## HfSbPS6 in P21
r2SCAN+rVV10 results
ρ_calc: 3.65 g cm⁻³
formation energy with respect to competing phases: 32 meV atom⁻¹
atomization energy per atom: 4.28 eV/atom

## Mn6P2Te3 in Cmme, #67
r2SCAN+rVV10 results
ρ_calc: 5.06 g cm⁻³
atomization energy per atom: 3.74 eV/atom